First-principles data

r²SCAN predicts that an O atom (bonded to 1 In, 1 Ga and 2 Zn; 2.41 Å from the defect) at an O vacancy holding two H (charge 0; as two H on metals; the missing O was bonded to 1 In and 2 Ga; nearest metals Ga at 1.6 Å, In at 2.2 Å, Ga at 2.5 Å, Zn at 2.9 Å and Ga at 3.6 Å) in amorphous InGaZnO4 with a low mass density of 5.53 g cm⁻³ (remark: such values missed their lab check; a learned potential made the glass) has a C_Q(¹⁷O) of -2.30 MHz and a quadrupolar asymmetry of 0.42.